| Compound | Space group | System | Theory | Remark | Result |
|---|---|---|---|---|---|
| cubic ZnS | - | hydrogen interstitial next to a hydrogen interstitial, charge 0, D2d symmetry, local vibrational mode: the 3rd highest of 4, mainly a rattling of the whole H2 molecule | RPBE at r2SCAN's lattice | - | harmonic wavenumber (64-site cell, one k-point) 652 cm-1 |
| homogeneous gas-phase protolytic reaction between SiBr$_{4}$ and CH$_{3}$SH producing SiBr$_{3}$SCH$_{3}$ and HBr | - | - | PBE0-D3(BJ)//ωB97X-D3(BJ) | the same calculation in ωB97M-V missed its lab check on activation energies; part of the path wasn't followed, so the barrier may be higher | activation enthalpy at 298 K (from separated reactants, singlet path) 89.2 kJ/mol |
| Ge-I | - | oxygen interstitial next to a substitutional silicon atom, at the measured lattice, charge 0, Cs symmetry, local vibrational mode: the highest of 4, shared by the defect's O and Si | DFT-HSE06 | - | harmonic wavenumber (64-site cell, one k-point) 1042 cm-1 |
| amorphous Al2O3 with 7.2 OH per nm² | - | C atom (bonded to 3 H and N; one of 4 alike) of intact adsorbed W(NtBu)2(NMe2)2, coverage 0.45 per nm² | HSE06 ΔSCF on r2SCAN+rVV10 geometries | its lab check passed, but had no case like this; one small patch, and a learned potential made the glass; the surface is metastable, as it has a lower form; at best metastable, as a reacted form is lower | core-level C 1s binding energy (from the vacuum level of the adsorbate-free surface, calibrated to one measured line) 290.02 eV |
| α-quartz GeO2 | P3121 | Al on Ge's site next to Si on Ge's site, charge +1, spin 1, about C1 symmetry, nucleus: O with 1 Si at 1.60 Å and 1 Ge at 1.76 Å, 4.94 Å from the atom with the most spin | r2SCAN on HSE06 geometries | in a test radical the isotropic part was over 25% off the all-electron value | isotropic ¹⁷O hyperfine coupling a -5.29 MHz; axial ¹⁷O hyperfine coupling b (A∥ = a + 2b) -6.78 MHz |
| ordered Ga$_{0.875}$Al$_{0.125}$As | F$\bar{4}$3m, cubic | substitutional potassium impurity at the aluminum site, chemically ordered alloy | DD-RSH-CAM | not converged with the cell's size; spin-orbit coupling matters here, and is left out; may be too deep; a charge may not be stable | transition level above valence band (0/-1) 0.75 eV; transition level below conduction band (0/-1) 0.96 eV |
| quartz (SiO$_{2}$) | P3$_{2}$21, trigonal | oxygen vacancy defect next to a substitutional zirconium impurity at the silicon site, N↑ − N↓ equivalent to 0 μB at q = +2 and 1 μB at q = +1, higher-lying local minimum at q = +1 | DFT-HSE06 | it has rearranged away from the named sites; one charge is never the lowest (negative U); an unsure charge correction; such energies were too low in their lab check | vertical emission energy if radiative (electron capture at charge +2) 1.36 eV; vertical photoionization energy (electron release from charge +1) 4.51 eV; vertical emission energy if radiative (hole capture at charge +1) 3.31 eV; vertical photoionization energy (hole release from charge +2) 6.46 eV |
| O(2×1)/Mo(110) with threefold-hollow adsorption at θ_O = 0.5 | - | surface O atom (bonded to 3 Mo, and to Hf of the adsorbate; 0.2 Å above the adsorbate-free surface's top heavy atom) beside intact adsorbed HfCp2Cl2, surface concentration Γ = 0.89 nm⁻² | r2SCAN ΔSCF on r2SCAN+rVV10 geometries | its lab check passed, but had no case like this | core-level O 1s binding energy (from the Fermi level, calibrated to one measured line) 530.72 eV |
| pristine (110) surface of rutile TiO$_{2}$ | - | ordered monolayer of the sulfonic acid C10H5F17O3S (R-SO3H → RSO3* + H*, R = 1H,1H,2H,2H-perfluorodecyl, H* on a surface anion), grafting density 3.49 molecules/nm², 2 per simulation cell | rev-vdW-DF2 | this kind of calculation missed its lab check; sensitive to the slab's thickness; such tilts were far too large | mean tilt of the tails from the surface normal 18 degrees |
| AlSb | F$\bar{4}$3m, cubic | substitutional silicon impurity at the aluminum site, -1 charge state, Si relaxes to an interstitial-like position next to the vacated site | DFT-PBEsol | from a small supercell, whose images affect the defect strongly | on-site force constant of Si (softest direction) 3.8 eV/Å²; on-site force constant of Si (intermediate direction) 7.7 eV/Å²; on-site force constant of Si (stiffest direction) 7.8 eV/Å² |
| magnesium-doped GaP (F-43m) with a dopant concentration of 7.7×10²⁰ atoms/cm³ (3.12% of the gallium replaced) | - | periodic charge-neutral doping, pristine r2SCAN lattice constants, SOC not included | LAK on r2SCAN geometries | the same calculation in HSE06 missed its lab check | calculated change in the band gap on doping (between the host-like band edges) -0.010 eV |
| hydrogen-terminated 4H-SiC(0001) with one Si-H bond per top-layer Si atom | - | etch step (*C)3Si• + HF(g) → (*C)3SiF + H(g) (the dangling bond taking F from HF), 0.98 nm² supercell | r2SCAN+rVV10 | on the hexagonally stacked one of this polytype's two terraces | highest occupied level of the slab (after the step, with any gaseous product gone, relative to vacuum) -6.32 eV; lowest unoccupied level of the slab (after the step, with any gaseous product gone, relative to vacuum) -3.50 eV; change in the cell's outward dipole (after the step, with any gaseous product gone, from the surface before the step) -0.09 e Å |
| non-crystalline InGaZnO$_{4}$ carrying 6.9 OH per nm² of surface | - | C atom (bonded to H and 2 C; one of 3 alike) of intact adsorbed pyridine, surface concentration Γ = 0.86 nm⁻² | HSE06 ΔSCF on r2SCAN+rVV10 geometries | not checked against measurements; one small patch, and a learned potential made the glass; the surface is metastable, as it has a lower form; a bond of the surface opens | core-level C 1s binding-energy shift (relative to C bonded to H and 2 C in gaseous pyridine, a mean over 3 such atoms) -0.50 eV |
| amorphous InGaZnO_x (In/Ga/Zn molar ratio 1/4/1) | - | Ga atom (bonded to 4 O; 3.40 Å from the defect) at interstitial H (charge -1; as H on metal; nearest metals Ga at 1.7 Å, Ga at 1.8 Å, Ga at 2.6 Å, Zn at 2.7 Å and In at 3.1 Å) | DFT-r2SCAN | not checked against measurements; a learned potential made the glass; usually not the lowest form at this charge; without the cell's charged background, about 0.2 eV higher per unit of positive charge; with the core hole its sign may differ | initial-state Ga 1s binding-energy shift (relative to its element's mean in the defect-free film) -0.23 eV; initial-state Ga 1s binding-energy shift (relative to the same atom without the defect) -0.17 eV |
| Rh(CO)(ads) on (Al,Rh)-terminated RhAl(110) with Al(CH$_{3}$)(ads) already present at 5.9 nm⁻² | - | 1.01 nm² surface supercell | rev-vdW-DF2 | - | net Bader charge on the adsorbate -2.36 e; work function change on adsorption 0.73 eV; highest harmonic wavenumber of the adsorbate 1960 cm-1 |
| NbAl$_{3}$ | I4/mmm, tetragonal | substitutional rhenium impurity at the niobium site, chemical-potential range limited by precipitation of the pure elements or by vacancies forming spontaneously, without other compounds as competing phases | optB86b-vdW on r2SCAN geometries | not checked against measurements | solution energy (Nb-rich, Re from bulk Re) 1.23 eV; solution energy (Al-rich, Re from bulk Re) -0.45 eV |
| Ga$_{2}$O$_{3}$ in the amorphous phase | - | Ga atom (bonded to 4 O; 3.40 Å from the defect) at an O vacancy holding one H (charge +1; as H on metal; the missing O was bonded to 3 Ga; nearest metals Ga at 1.9 Å, Ga at 2.2 Å, Ga at 2.6 Å, Ga at 2.7 Å and Ga at 2.9 Å) | HSE06 on r2SCAN geometries | such values missed their lab check; a learned potential made the glass | quadrupole coupling C_Q of ⁷¹Ga 18.8 MHz |
| 2H-AlN | - | substitutional magnesium impurity at the aluminum site next to a substitutional hafnium impurity at the aluminum site, Q = +1, S = 1/2, point group ~Cs | DD-PBE0 on HSE06 geometries | - | net spin on all the Al atoms -0.01 electrons; net spin on all the Hf atoms 0.00 electrons; net spin on all the Mg atoms 0.03 electrons; net spin on all the N atoms 0.98 electrons |
| amorphous InGaZnO_x (In/Ga/Zn molar ratio 2/3/1) | - | Ga atom (with a share of the trapped electrons; neighbours O at 1.86, 1.93 and 1.94 Å; nearest metal Ga at 2.49 Å; 3.1 Å from the defect) at interstitial H (charge -1; as a hydroxyl; nearest metals In at 2.3 Å, Ga at 2.5 Å, Ga at 2.6 Å, Ga at 2.7 Å and Zn at 3.0 Å) | r2SCAN ΔSCF | not checked against measurements; a learned potential made the glass; metals trap two of the electrons, and in HSE06 such forms are almost never as stable as charge +1; includes a lasting rearrangement of the glass; without the cell's charged background, about 0.2 eV higher per unit of positive charge | core-level Ga 2p binding-energy shift (relative to its element's mean in the defect-free film) -0.37 eV |
| rutile SnO$_{2}$ | - | tin vacancy defect next to a substitutional niobium impurity at the tin site, charge -2, spin 1/2, about C1 symmetry, nucleus: Sn with 6 O at 2.04 to 2.08 Å, 3.98 Å from the atom with the most spin | r2SCAN on HSE06 geometries | - | net spin on the atom (in its Voronoi cell) -0.001 electrons |
| hydroxylated w-ZnO(10$\bar{1}$0), 3.0 OH_t + 3.0 OH_b + 3.0 H$_{2}$O per nm² | - | C atom (in C9H21O3Ti; bonded to H, O and 2 C; one of 3 alike) of the adsorbed product of the step O-H* + Ti(OiPr)4 → O-Ti(OiPr)3* + iPrOH, surface concentration Γ = 0.75 nm⁻² | HSE06 ΔSCF on r2SCAN+rVV10 geometries | not checked against measurements; the product may have lower forms | core-level C 1s binding-energy shift (relative to C bonded to H, O and 2 C in gaseous Ti(OiPr)4) -0.53 eV |
| amorphous InGaZnO_x (In/Ga/Zn molar ratio 2/1/3) | - | O atom (bonded to 2 In and 2 Zn at 2.06 to 2.16 Å), pristine, quenched model 4 | r2SCAN with semicore states | such values missed their lab check; a learned potential made the glass | quadrupole coupling C_Q of ¹⁷O 6.17 MHz |
| amorphous oxide of In and Zn in the atomic ratio 2:1 | - | O atom (bonded to 1 In and 3 Zn; 3.10 Å from the defect) at an O vacancy holding one H (charge -1; as H on metal; the missing O was bonded to 2 In and 2 Zn; nearest metals Zn at 1.8 Å, In at 1.8 Å, Zn at 2.3 Å, In at 2.3 Å and Zn at 3.3 Å) | DFT-r2SCAN | not checked against measurements; a learned potential made the glass; the structure isn't a minimum in HSE06; it may ionize in a larger cell; metals trap two of the electrons, and in HSE06 such forms are almost never as stable as charge +1; without the cell's charged background, about 0.2 eV higher per unit of positive charge; with the core hole its sign may differ | initial-state O 1s binding-energy shift (relative to its element's mean in the defect-free film) 0.02 eV; initial-state O 1s binding-energy shift (relative to the same atom without the defect) -0.01 eV |
| β-Si3N4(0001) with 6.0 NH2 and 6.0 NH per nm² | - | band of the N-C stretch of CH3 bonded to N (mixed with the C-C stretch of CH3 bonded to C; the lower in wavenumber of 2 such; one mode per cell) at the reacting site before the step N-Hf(NH2)(NEtMe)2* + NH3 → N-Hf(NH2)2(NEtMe)* + HNEtMe (earlier: Hf(NEtMe)4 binds at N-H and loses NEtMe as HNEtMe, then NH3 replaces the grafted group's NEtMe with NH2, releasing HNEtMe), 1.5 nm² cell | DFT-PBEsol | - | mean length of the stretching bonds 1.445 Å |
| Ti_2 cluster on the hydroxylated ($\bar{1}$11) surface of monoclinic HfO$_{2}$ with 2.3 nm⁻² terminal OH and 2.3 nm⁻² bridging OH | - | energetically lowest form found, including reactive binding to the surface | rev-vdW-DF2 | the same calculation in r2SCAN+rVV10 missed its lab check; it reacts with the surface, and a lower structure may well be missing | energy per atom relative to the bulk metal 1.82 eV; binding energy per atom against free atoms (positive if bound) 3.56 eV |
| As-substituted InGaZnO$_{4}$ (R3m, 11.1% of the Ga sublattice, 1.4×10²¹ cm⁻³) | - | crystal with Ga and Zn in separate layers, periodic array of neutral dopants, at the undoped r2SCAN lattice, a competing form, site symmetry 1 | DFT-r2SCAN | not checked against measurements | energy relative to the preferred form with site symmetry m 0.11 eV; mean nearest-neighbor distance of As 2.156 Å; shortest nearest-neighbor distance of As 1.820 Å; longest nearest-neighbor distance of As 3.131 Å; displacement of As from the lattice site 0.23 Å |
| surface reaction CH$_{2}$C(C)CH* → CH$_{2}$CC* + CH* over Al-terminated D0_23-ZrAl$_{3}$(110) | - | - | rev-vdW-DF2 | not checked against measurements | reaction energy (each species adsorbed separately) 0.53 eV |
| reaction Ni(CH2CHCH2)(Cp)* + H* → Ni(Cp)* + CH3CHCH2* on Al-terminated NiAl(100) | - | - | harmonic transition-state theory on RPBE//rev-vdW-DF2 | no saddle was found on the path | log10 of the forward rate constant in s⁻¹ (200 °C, per site at unit coverages) 3.6; log10 of the forward rate constant in s⁻¹ (300 °C, per site at unit coverages) 5.3; log10 of the forward rate constant in s⁻¹ (400 °C, per site at unit coverages) 6.5; log10 of the backward rate constant in s⁻¹ (300 °C, per site at unit coverages) -7.4 |
| reaction Si$_{2}$H$_{6}$* → SiH$_{3}$SiH$_{2}$* + H* on Ru/Si-terminated CsCl-type RuSi(110) with 2.1 trimethylenemethane (tmm) per nm² preadsorbed | - | 0.97 nm² cell, tmm: trimethylenemethane | r2SCAN+rVV10//rev-vdW-DF2 | the same calculation in rev-vdW-DF2 missed its lab check on clean surfaces' barriers; a bond is so stretched that an adsorbate may be little more than its pieces | reverse activation barrier from the separately adsorbed products 0.70 eV |
| cyclo[C(CH)CHCHCHCH]* + O* → cyclo[C(C)CHCHCHCH]* + OH* on Rh(100) | - | - | rev-vdW-DF2 | not checked against measurements | reaction energy (each species adsorbed separately) -0.09 eV |
| amorphous HfO$_{2}$ film on a monolayer of WSe$_{2}$ | - | O atom (bonded to 4 Hf at 2.13 to 2.35 Å; 2.1 Å from the defect's centre; 6.3 Å into the amorphous HfO2 from the interface) at an O vacancy (charge +2; 4.2 Å into the amorphous HfO2 from the interface) in a stack | HSE06 on HSE06+D3(BJ) geometries | one small model of the interface; atoms move off their sites | intrinsic-atomic-orbital (IAO) charge of O (ground state) -0.81 e |
| gaseous AlMe2(hmds)⁻ | - | doublet, anion of: (bis(trimethylsilyl)amido)dimethylaluminium | ωB97X-D3(BJ) | the ion is at best metastable | zero-point energy 8.178 eV |